vitreous SiO2, one CO molecule, bottleneck aperture in one simulation box, ringed by 7 Si and 7 O atoms, centered 2.22 Å from the closest atom of the empty glass, 2.55 Å O-to-O closest contact by rev-vdW-DF2 on r2SCAN+rVV10 geometries (remark: not checked against measurements; a learned potential made the glass) -> barrier to permeation (highest point of the easiest path through the glass, relative to the free gas) 0.76 eV, barrier to diffusion (highest point of the easiest path through the glass, relative to the lowest site) 0.97 eV